Calculated properties

Formula & Symmetry & Case & Functional & Remark & Result \\
\hline
Rb2Se2 & P-62m & Rb vacancy, site 3g at 0.65 0 0.5 & r²SCAN+rVV10 with HSE06 band edges & further charges may be stable & (0/-1) CTL above the VBM 1.19 eV; (0/-1) CTL below the CBM 0.68 eV \\
CdZnS2 & Pna21 & Al on Zn's site & HSE & - & (+1/0) CTL above the VBM 2.65 eV; (+1/0) CTL below the CBM 0.03 eV \\